Simulation summary

DFT-PBE run on In2 Sr1, (10-10) film, t ≈ 9 Å, outermost In atoms replaced with Bi finished: work function = 3.89 eV
DFT-PBEsol run on trigonal Al1 Ba1 Ga3 Sr1 (No. 156), (11-20)-oriented surface, film thickness 8.8 Å finished: work function = 3.27 eV
DFT-PBEsol run on monoclinic C1 Hf1 N1 Zr1 (No. 11), (010)-oriented surface, film thickness 8.1 Å finished: work function = 3.24 eV
DFT-PBE run on Fe2Ni3 (Immm), (001) surface, 19.0 Å film finished: work function = 4.44 eV
DFT-PBE run on AgAl (P-6m2), (11-20) surface, 4.5 Å film finished: work function = 4.41 eV
DFT-PBEsol run on orthorhombic Ni1 Pt1 Si2 (No. 31), (010)-oriented surface, film thickness 10.8 Å finished: work function = 4.94 eV
DFT (LDA) run on monoclinic S2 Se2 Sn1 V1 (No. 6), sheet, 1 layer thick (remark: doubtful) finished: work function = 5.75 eV
DFT-PBE run on orthorhombic Co1 Ni1 Si2 (No. 26), (010)-oriented surface, film thickness 17.2 Å finished: work function = 3.83 eV